First-principles data

one Zn-for-Al substitution 5.8 Å deep in RuAl(100) with Al termination | rev-vdW-DF2 | h_Zn above the clean-surface top atomic plane -5.79 angstrom | Zn displacement from the ideal lattice site 0.00 angstrom | closest zinc–ruthenium contact distance 2.59 angstrom | closest zinc–aluminum contact distance 2.98 angstrom | Bader charge of the zinc atom 0.26 e | maximum host-atom displacement 0.01 angstrom
single Zn dopant replacing a host atom 4.6 Å under the Mo(100) surface | rev-vdW-DF2 | h_Zn above the clean-surface top atomic plane -4.60 angstrom | Zn displacement from the ideal lattice site 0.01 angstrom | closest zinc–molybdenum contact distance 2.75 angstrom | Bader charge of the zinc atom -0.16 e | maximum host-atom displacement 0.07 angstrom
Zn in place of one Ir atom 2.2 Å below the Ir(111) surface | rev-vdW-DF2 | h_Zn above the clean-surface top atomic plane -2.22 angstrom | Zn displacement from the ideal lattice site 0.04 angstrom | closest zinc–iridium contact distance 2.69 angstrom | Bader charge of the zinc atom 0.64 e | maximum host-atom displacement 0.03 angstrom
single Zn dopant replacing a host atom 4.6 Å under the Ru(10-10) surface | rev-vdW-DF2 | h_Zn above the clean-surface top atomic plane -4.61 angstrom | Zn displacement from the ideal lattice site 0.01 angstrom | closest zinc–ruthenium contact distance 2.67 angstrom | Bader charge of the zinc atom 0.28 e | maximum host-atom displacement 0.04 angstrom